Computed values

Calculations on the model's 2 Hf atoms bonded to eight O in the amorphous HfO2 in a stack of a-HfO$_{2}$-coated WSe$_{2}$ monolayer with PBEsol on HSE06+D3(BJ) geometries (remark: atoms' shifts narrowly missed their lab check; one small model of the interface; the frozen core made Hf's shifts 21% too large in test molecules) yield a mean initial-state Hf 4f binding-energy shift (relative to the mean line inside the amorphous HfO2) of 0.12 eV, a lowest initial-state Hf 4f binding-energy shift (relative to the mean line inside the amorphous HfO2) of -0.20 eV and a highest initial-state Hf 4f binding-energy shift (relative to the mean line inside the amorphous HfO2) of 0.45 eV.
With PBEsol on r2SCAN geometries, we obtain for the model's 6 Hf atoms bonded to five O and one C in the monoclinic HfO2(001) in a stack of TaC(001)/m-HfO$_{2}$(001)/TaC(001) stack (remark: atoms' shifts narrowly missed their lab check; one small model of the interface; the shift's zero is unsure by a few tenths of an eV; the frozen core made Hf's shifts 21% too large in test molecules) a mean initial-state Hf 4f binding-energy shift (relative to the mean line 3 to 5.5 Å from the metal in the monoclinic HfO2(001)) of -0.23 eV, a lowest initial-state Hf 4f binding-energy shift (relative to the mean line 3 to 5.5 Å from the metal in the monoclinic HfO2(001)) of -0.45 eV and a highest initial-state Hf 4f binding-energy shift (relative to the mean line 3 to 5.5 Å from the metal in the monoclinic HfO2(001)) of -0.09 eV.